{"compound": "the reaction ScBr3* + SiH3* → ScBr2* + SiH3Br* on Sc/Si-terminated ScSi(010) (axes c < a < b)", "method": "r2SCAN+rVV10//rev-vdW-DF2", "remark": "the same calculation in rev-vdW-DF2 missed its lab check; no saddle, and the path may rise further", "energy of the proposed path's top above the separately adsorbed reactants [eV]": 2.05}
{"compound": "surface reaction Ru(CH3)F4* + H* ⟶ RuF4* + CH4* on the Al/Ru-terminated RuAl(110) slab", "method": "RPBE//rev-vdW-DF2", "remark": "the barrier may be far too high, as the top wasn't joined to the reactant; no saddle, as the path falls straight to the products", "energy of the proposed path's top above the separately adsorbed reactants [eV]": 1.18}
{"compound": "reaction HI* + O* → OH* + I* on Al-terminated D023-ZrAl3(110)", "method": "r2SCAN+rVV10//rev-vdW-DF2", "remark": "the same calculation in rev-vdW-DF2 missed its lab check; no saddle was found on the path", "energy of the proposed path's top above the separately adsorbed reactants [eV]": 0.09}
{"compound": "MoO2Cl2* + SiI3* → MoO2Cl* + SiClI3* on Mo5Si3(110) (Si termination)", "method": "r2SCAN+rVV10//rev-vdW-DF2", "remark": "the same calculation in rev-vdW-DF2 missed its lab check; close to its periodic image, so may depend on the cell's size; the barrier may be far too high, as the top wasn't joined to the reactant; no saddle, as the path falls straight to the products", "energy of the proposed path's top above the separately adsorbed reactants [eV]": 0.73}